Crystal; System; Functional; Average Cr–O(carboxyl) bond length [Å]; Mean Cr–O(aqua) distance [Å]; H-bond count with outer waters (solute as donor); Hydrogen-bond number NHB (donor: outer waters, acceptor: solute)
[Cr(C₂O₄)(H₂O)₄]+ in aqueous media; "octahedral, quartet, ligand bound by 2 carboxyl O; ligand, in any protonation state: oxalate"; B3LYP-D4/C-PCM with 12 explicit outer waters; 1.970; 1.998; 8; 3